Calculated properties

With GGA-PBE, we obtain for WMo₂N₃ in C2/m (C2/m order with 50% unlike pairs) an average volume per atom of 10.1 Å³/atom. Calculations on BST 50/50 in P4/mmm with GGA-PBEsol yield an average volume per atom of 12.1 Å³/atom.